When N bound to the Ti vacancy in TiRu (Pm-3m, No. 221) (N surrounded by 1 Ru and 4 Ti, one Ru atom transferred from the Ru to the Ti sublattice) is calculated with RPBE on rescaled r2SCAN geometries (remark: not checked against measurements), the Eb of interstitial N to the vacancy (no ZPE, Eb > 0 for attraction) is 0.35 eV and the zero-point-corrected vacancy binding energy E_bind of interstitial N (ZPE from r2SCAN, positive when binding is favorable) is 0.35 eV. When N bound to the Ni vacancy in Al3Ni2 (P-3m1, No. 164) (N in 4-fold Al coordination) is calculated with r2SCAN (remark: not checked against measurements; the lowest interstitial has a host atom off its site, which may take a high barrier to reach; in the undisturbed crystal it would dissolve less, bind to vacancies more strongly and perhaps move faster), the Eb of interstitial N to the vacancy (no ZPE, Eb > 0 for attraction) is 1.25 eV and the ZPE-corrected binding energy of interstitial nitrogen to the vacancy (positive for attraction) is 1.25 eV.